Calculated properties

Crystal & Space group & Functional & Result \\
\hline
YBi$_{3}$O$_{6}$ & Im$\bar{3}$m & HSE06 hybrid DFT & theoretical E$_{g}$^dir 3.37 eV \\
Al$_{7}$IrW$_{12}$O$_{48}$ & P1 & HSE06 hybrid DFT & theoretical E$_{g}$^dir 3.92 eV; theoretical band gap including spin-orbit coupling 3.56 eV \\
Bi8Al2CrSi9O36 & Pm & HSE06 hybrid DFT & theoretical E$_{g}$^dir 2.84 eV \\
CaTi$_{2}$O$_{5}$ & P2$_{1}$ & HSE06 hybrid DFT & theoretical E$_{g}$^dir 3.55 eV; density 4.00 g/cm³; energy relative to the most stable decomposition products 61 meV per atom \\